DFT results

a Si vacancy with added 3 H near the interface of SiO2 on the polar faces of 4H-SiC (0.7 Å deep in 4H-SiC, interface 1, Si-face (0001) 4H-SiC/SiO2) was studied in HISS (remark: one site in one model; one charge is only metastable; the passivant doesn't stay bonded at the defect; the defect moves or rebonds away from this site; includes a wider rearrangement of the stack; its rebonding leaves an atom further out short of a bond; its depth differs with its charge; the same calculation in HSE06 missed its lab check), where its transition level above valence band of 4H-SiC (+5/+4) equals -0.20 eV and its transition level above valence band of 4H-SiC (+3/+1) equals -0.56 eV.